formula & case & method & nearest-neighbor distance from adsorbate Ir to surface Ir [Å] & closest C(ads)–Ir(surf) contact [Å] & closest O(ads)–Ir(surf) contact [Å] & max. C-C bond length (adsorbate) [Å] & r(Ir–O) within the adsorbate [Å] & longest C-O bond length in the adsorbate [Å] \\
\hline
Ir(CH2CH)(acac) adsorbed on Ir(100) & acac: acetylacetonate & rev-vdW-DF2 & 2.54 & 2.05 & 2.00 & 1.52 & 2.20 & 1.40 \\